DFT results

crystal, space group, system, theory, remark, result
4H-SiC, P63mc, "Be on Si's site next to S on C's site, 4H polytype, charge 0, on the C site with 4 Si at 1.89 Å and the Si site with 4 C at 1.89 to 1.90 Å, atom: S with 1 Be at 2.12 Å and 3 Si at 2.16 to 2.17 Å, part of the defect", r2SCAN ΔSCF, "such values missed their lab check, which had only other elements", "S 2p binding energy minus that of sulfur substituting for carbon in charge state +2 -1.34 eV; initial-state term of ΔEB(S 2p) (reference: S on the C site, defect charge +2) -1.39 eV; final-state relaxation contribution to the S 2p BE shift (reference: S on the C sublattice at charge +2) 0.05 eV"
molybdenite (MoS2), #194, "Nb-P pair (NbMo–PS), 2H polytype, at the measured lattice, charge 0, atom: S with 2 Mo at 2.40 Å and 1 Nb at 2.45 Å, 2.5 Å from the defect", r2SCAN ΔSCF, "such values missed their lab check, which had only other elements", "change in sulfur 2p binding energy from its perfect-crystal value -0.52 eV; initial-state component of the sulfur 2p XPS chemical shift, referenced to the defect-free host -0.52 eV; screening contribution to the S 2p binding-energy shift with respect to the pristine crystal 0.00 eV"
wurtzite AlN, #186, "Be-S pair (BeAl–SN), charge 0, atom: S with 1 Be at 2.12 Å and 3 Al at 2.20 to 2.24 Å, part of the defect", r2SCAN ΔSCF, "such values missed their lab check, which had only other elements", "S 2p binding energy minus that of sulfur substituting for nitrogen in charge state +1 -0.89 eV; initial-state term of ΔEB(S 2p) (reference: S on the N site, defect charge +1) -0.87 eV; final-state relaxation contribution to the S 2p BE shift (reference: S on the N sublattice at charge +1) -0.02 eV"
zinc-blende GaAs, F-43m, "N on As's site next to S on As's site, charge +1, atom: S with 4 Ga at 2.46 to 2.62 Å, part of the defect", HSE06 ΔSCF on r2SCAN geometries, "such values missed their lab check, which had only other elements; one k-point can split like atoms by about 0.3 eV", S 2p binding energy minus that of sulfur substituting for arsenic in charge state +1 -0.12 eV